formula  symmetry  case  method  remark  surface energy per unit area [J m⁻²]
LaMgSiPS6  R3, no. 146  (0001) surface plane  r²SCAN  -  0.03
AgAuSe  C2/m, no. 12  (001) surface plane  r²SCAN  -  0.23
Cu16Cd7PtSi8Te8S24  Cm, no. 8  (110) surface plane  r²SCAN  -  0.41
CsCuTeS3  P2_13, no. 198  (211) surface plane  r2SCAN+rVV10  may be polar  0.33
Ba2Sr2Ca2H7Cl4F  Pccm, no. 49  (121) surface plane  r²SCAN  -  0.43
CuBe2GaTe4  I-4  (103) surface  r2SCAN+rVV10  -  0.65
ScMg3  Pm-3m, no. 221  (111) surface plane  r²SCAN  -  0.94
Bi7RuO8(NO3)8  P2, no. 3  (100) surface plane  r2SCAN+rVV10  perhaps lowered by a distortion  0.50
MgZrAs2  P-3m1, no. 164  (01-12) surface plane  r²SCAN  -  0.85
LaBiMnO6  P-31c, no. 163  (10-12) surface plane  r²SCAN  -  0.95
PdTi7Si16O48  P1, no. 1  (110) surface plane  r²SCAN  -  0.73
Hg10TcSiSe4S8  P1  (010) surface  r2SCAN+rVV10  perhaps lowered by a distortion  0.38
Ba3Al12S20  Pm, no. 6  (100) surface plane  r²SCAN  perhaps lowered by a distortion  0.55
V2Re  P-3m1, no. 164  (10-12) surface plane  r²SCAN  -  3.61
Ti6Ru6OsAl  C2/m, no. 12  (110) surface plane  r²SCAN  -  3.11
SnWO4  P2_13, no. 198  (110) surface plane  GGA-PBEsol  -  0.25
Zr2Si3  Pmma, no. 51  (001) surface plane  r²SCAN  -  1.81
Ba4HfTi3O12  I4mm  (100) surface  r²SCAN  -  1.46
Ta2IrPtGaGe  R3m, no. 160  (01-15) surface plane  r²SCAN  may be polar  2.48
kagome Fe3Sn2  -  (0001) surface plane  r²SCAN  perhaps lowered by a distortion  0.93
Ba4Zn4Ge19  R3c  (10-10) surface  r²SCAN  may be polar  0.73
YScGa4  Imm2, no. 44  (001) surface plane  r²SCAN  -  1.17
Zn3AsTe2  P6_3mc, no. 186  (21-30) surface plane  r2SCAN+rVV10  -  0.37
Fe2Ga3  P-3m1, no. 164  (10-10) surface plane  r²SCAN  -  1.45